Computed values

Calculations on CrN (I4/mmm) with hybrid DFT (HSE06) yield a largest local magnetic moment (spin contribution) of 2.676 Bohr magnetons. As measured, CrN (phase not stated) has an ordered moment of 2.4 μB (for Cr, 77 K).

With DFT (r2SCAN), we obtain for Ga2AlAsSb2 (P3m1) (remark: doubtful: it includes the strain energy of another functional's geometry) a formation enthalpy of -0.32 eV atom⁻¹.